Simulation summary

formula & symmetry & case & theory & remark & DOS near EF (about ±0.4 eV) [states/eV per atom] \\
\hline
Fr2AgF6 & Fm-3m & Cu_i (q = 0) defect, 36 atoms/cell & GGA-PBEsol & doubtful: the average over energy may be far from the value at the Fermi level itself, and can even change the other way & 0.167 \\
In3GeO6 & Cmc21 & Al substituting for In (5-fold site), 1 in 12 & GGA-PBEsol & - & 0.111 \\
Ca2Au3Ga4Al & P-4m2 & - & HSE & - & 0.349 \\
TiMo2S6 & Cm & - & r²SCAN & - & 0.336 \\
indium bismuthide (InBi) & P4/nmm & Zr_In defect, 1 in every 16 substituted & HSE & doubtful: it relaxed to a cell whose proportions differ from the given one's by over 8% & 0.263 \\
Ca3TaO6 & R-3 & V_O (q = 0) defect (site 2 of 2), 40 atoms/cell & BEEF-vdW & - & 0.749 \\
La5Tl3 & C2/c & La_Tl (q = 0) defect (next to 8 La and 2 Tl), 32 atoms/cell & r²SCAN & - & 1.010 \\
VWC2 & P4/mmm & - & GGA-PBEsol & - & 0.550 \\
In2AlSb3 & P1 & Se substituting for Sb (next to 3 Al, 1 In and 2 Sb), 1 in 18 & r²SCAN & - & 0.357 \\
VMoGe4 & Cmme & - & rSCAN & - & 0.355 \\
La5Pb3Sb & P6_3/mcm & - & SOGGA & - & 0.893 \\
Ta2Nb2CN3 & P-3m1 & O_N defect (next to 6 Ta), x_O = 8.33% & r²SCAN & - & 0.328 \\